DFT results

crystal  symmetry  system  functional  remark  result
4H-silicon carbide  P6₃mc  Sb_{Si} defect, 4H, hexagonal silicon site, +1 charge state, defect density 1e20 cm⁻³, electron-phonon scattering neglected  HSE06 (partly with r²SCAN force constants) + T-matrix and Boltzmann transport  the same calculation in r2SCAN missed its lab check on dopants that give free carriers; the defect's scattering is probably a little low; from a small supercell, whose images affect the defect strongly  in-plane (⊥ c) lattice thermal conductivity at room temperature 182 W/m-K; c-axis lattice thermal conductivity κ_L at room temperature 159 W/m-K
wurtzite aluminum nitride  -  Pᵢ defect, q = -1, without phonon-carrier scattering, orientational average  r²SCAN + T-matrix and Boltzmann transport  this method missed its lab check on dopants that give free carriers; the defect's scattering is probably a little low  lattice thermal conductivity (LTC) with 1 × 10^17 defects/cm^3 at room temperature 341 W/m-K; κ_L at room temperature with 1 × 10¹⁸ defects/cm³ 319 W/m-K; 300 K lattice thermal conductivity at a defect density of 1E19 cm-3 226 W/m-K; 300 K lattice thermal conductivity at a defect density of 1E20 cm-3 87.7 W/m-K
cubic diamond (carbon)  -  Siᵢ defect, q = -1, 1 unpaired spin, without phonon-carrier scattering  HSE06 (partly with r²SCAN force constants) + T-matrix and Boltzmann transport  the same calculation in r2SCAN missed its lab check on dopants that give free carriers; leaves out scattering by the defect's spin or reorientation; rough, as it's largely extrapolated to long waves; from a small supercell, whose images affect the defect strongly  κ_ph (T = 300 K, n_def = 1 × 10²¹ cm⁻³) 203 W/m-K
indium gallium zinc oxide  R3m  Nb_{In} defect, ordered host, defect charge +2, defect density 1E20/cm³, carrier scattering of phonons omitted, direction-averaged  r²SCAN + T-matrix and Boltzmann transport  this method missed its lab check on dopants that give free carriers; the change in the bonds probably reaches beyond the atoms calculated; the real, disordered material conducts heat much less well  κ_lat at room temperature with the defects modeled as pure mass disorder 24.5 W/m-K